{"compound": "Co2 Ge2 Pd1 Pt1", "space_group": "Amm2", "system": "pressure: 4.5 GPa", "method": "HSE12s", "calculated band gap [eV]": 0.0}
{"compound": "FePt2Ga", "space_group": "I4/mmm", "system": "-1% uniaxial strain along [001]", "method": "r²SCAN", "mean density of states in a window of roughly ±0.2 eV centred on E_F [states/eV per atom]": 0.356, "mean carrier speed at the Fermi energy [10⁵ m/s]": 6.023, "spin polarization ratio near the Fermi energy [%]": -43.11, "max. atomic spin moment m_s [μ_B]": 3.112}
{"compound": "Ag4 Bi1 Cd4", "space_group": "I4/mmm", "method": "r2SCAN-L", "mean density of states in a window of roughly ±0.2 eV centred on E_F [states/eV per atom]": 0.291}
{"compound": "As1 S5 Sc3 Y3", "space_group": "Cm", "method": "GGA-PBEsol", "formation enthalpy [eV per atom]": -2.0}
{"compound": "Pd2 Sc1", "space_group": "Fd-3m", "method": "PET-OMat-S (machine-learned potential)", "frequency of the lowest Γ-point optical mode (negative values denote imaginary frequencies) [cm^-1]": -63.17}
{"compound": "As2 In3 Na1 S2", "space_group": "P-4m2", "method": "GGA-PBEsol", "bulk modulus B [GPa]": 44}
{"compound": "F6 Tl1 U1", "space_group": "R-3", "method": "LDA+U", "net magnetic moment μ [Bohr magnetons per atom]": 0.1}
{"compound": "C3 Hf3 N2 V2", "space_group": "I4/mmm", "method": "SevenNet-0 (machine-learned potential)", "volume per atom [Å^3/atom]": 11}
{"compound": "As1 S2", "space_group": "C2/m", "method": "HSE06+D3", "volume per atom [Å^3/atom]": 23}
{"compound": "SrRh2Se6", "space_group": "P-31m", "method": "HSE", "volume per atom [Å^3/atom]": 23}
{"compound": "Ni4SnSb", "space_group": "P4mm", "system": "+4.5% shear strain between [001] and [110]", "method": "PBEsol+DMFT", "largest long-lived d-shell local moment in the paramagnetic state [μ_B]": 0.089, "largest unscreened (instantaneous) d-shell local moment [μ_B]": 0.979, "ratio of the quasiparticle effective mass to the band mass": 1.426}
{"compound": "As2 Bi1 Li12 P1", "space_group": "Imm2", "system": "[010] axis strained uniaxially by -3.6%", "method": "GGA-PBEsol", "electron effective mass [m_0]": 0.27}